Computed values

Q: What does r2SCAN meta-GGA give for Mn3Ge2 (R-3m)?
A: The net spin moment is 0.00 μB/atom.

Task: estimate the Boltzmann equation in r2SCAN+rVV10 result for Ga2CuAsTe2 (I-4m2, No. 119).
Answer: κ_ph anisotropy ratio (max/min, 300 K, r2SCAN-BTE) 1.63, 300 K lattice thermal conductivity (LTC) in the lowest-κ direction from r2SCAN Boltzmann transport calculations 9.78 W/(m K), mean relative phonon linewidth at 300 K (dispersion-corrected r2SCAN) 0.8 % and directionally averaged lattice thermal conductivity κ_L at 300 K from the r2SCAN phonon BTE 13.88 W/(m K)

Task: estimate the r2SCAN meta-GGA result for elemental silicon (Ia-3, No. 206).
Answer: E_form 0.19 eV/atom

Task: estimate the r2SCAN+rVV10 result for ZnNdCsTe3 (Cmcm, No. 63).
Answer: E_form -1.31 eV/atom

Q: What does r2SCAN meta-GGA give for Gd2EuTe4 (P2/m, No. 10)?
A: The shear modulus is 22 GPa and the Young's modulus is 54 GPa.

Task: estimate the r2SCAN meta-GGA result for TaSc3N4 (P6_3/mmc, No. 194).
Answer: mass density 7.02 g/cm3, ΔE vs. competing phases 6 meV/atom, cohesive energy per atom 6.92 eV/atom and D(E_F) 0.06 per eV per atom

Q: What does r2SCAN meta-GGA give for MgMn6Ge6 (Cmmm)?
A: The K_0 is 72 GPa.

Task: estimate the r2SCAN meta-GGA result for Zr5KS8 (C2/m, No. 12).
Answer: K_0 59 GPa